Calculated properties

Calculations on Zr₄InB₂S (No. 187) with hybrid DFT (HSE06) yield a DOS within ~0.2 eV of EF of 0.365 states/eV per atom.

With AM05, we obtain for ZrNi5As (P4/mmm) (on the lattice of ZrPd5As) a DOS within ~0.2 eV of EF of 0.600 states/eV per atom.

With DFT (PBEsol), we obtain for Zr₂MoAu (No. 225) a softest optical mode frequency at q = 0 (negative if unstable) of 125.6 cm⁻¹.

With DFT (LDA), we obtain for LaNiCuGa (No. 160) (remark: doubtful: it includes the strain energy of another functional's geometry) an E_f of -0.39 eV/atom.

Calculations on Zr₃C₂ (No. 167) with DFT (PBEsol) yield a bulk resistivity at room temperature of 48.4 μΩ-cm.

With DFT (PBEsol), we obtain for TaMn₄Ru (No. 216) ((111) plane strained biaxially by +2%, remaining dimensions unchanged) a DOS within ~0.2 eV of EF of 1.016 states/eV per atom, an elastic strain energy of 19.87 meV/atom and a half-trace of the in-plane stress tensor (compression negative) of 12.58 GPa.

Calculations on TlTaF₆ (No. 225) with DFT (PBEsol) (remark: doubtful: two programs disagree under PBEsol) yield an electron band mass of 3.38 m₀.

Calculations on MgCO₃ (magnesium carbonate) (No. 150) (+2% uniaxial deformation along [0001]) with PET-MAD-S 1.6 (machine-learned potential) yield an elastic strain energy of 1.702 meV/atom and a uniaxial stress (tension positive) of 2.893 GPa.